Computed values

At the r2SCAN+rVV10 level, the etch step CH3Cl(g) → CH3 (on 1 O) + Cl (on 1 Sn) (CH3Cl breaking its C-Cl bond) on pristine (110) facet of rutile-phase SnO$_{2}$ (1.29 nm² cell) (remark: sensitive to the slab's thickness; charges from the smooth valence density) shows an AIM atomic charge of the reacting Sn at the TS geometry of 2.48 e, an AIM atomic charge of the reacting O at the TS geometry of -1.14 e, an AIM atomic charge of the reacting C at the TS geometry of -0.01 e and an AIM atomic charge of the reacting Cl at the TS geometry of -0.44 e. At the r2SCAN+rVV10 level, the reaction O-Sn(NMe2)3* + OH → O-Sn(NMe2)2(OH)* + NMe2 (ligand's substitution by a radical; following O-H* + Sn(NMe2)4 → O-Sn(NMe2)3* + HNMe2; the grafted Sn is bonded to one O of the surface) on α-cristobalite SiO$_{2}$(101) surface with a single-silanol density of 4.9 nm⁻² (1.63 nm² cell) (remark: the saddle may be that of another motion) shows a q$_{B}$(reacting Sn, TS) of 2.31 e, a q$_{B}$(reacting N, TS) of -0.86 e and a q$_{B}$(reacting O, TS) of -1.20 e.